reaction Ru(EtCp)(dmpd)* → Ru(CH3C(CH2)CC(CH2)CH3)(EtCp)* + H* on Ru(10-11), dmpd: 2,4-dimethylpentadienyl
functional: harmonic transition-state theory on r2SCAN+rVV10//rev-vdW-DF2
remark: the same calculation in rev-vdW-DF2 missed its lab check on barriers
log10 kf(200 °C) in s⁻¹: 6.0
log10 kf(300 °C) in s⁻¹: 7.5
log10 kf(400 °C) in s⁻¹: 8.5
log10 of the reverse rate constant in s⁻¹ at 300 °C, per site at unit coverages: -23.0
log10 γ at 300 °C, γ = reaction probability per gas-surface collision: 0.0

the reaction CCHCH(O)CCC* → CCCCHO* + CHC* on Mo(110)
functional: harmonic transition-state theory on optB88-vdW//rev-vdW-DF2
remark: the same calculation in rev-vdW-DF2 missed its lab check on barriers
log10 kf(200 °C) in s⁻¹: 9.2
log10 kf(300 °C) in s⁻¹: 9.9
log10 kf(400 °C) in s⁻¹: 10.4
log10 of the reverse rate constant in s⁻¹ at 300 °C, per site at unit coverages: 0.2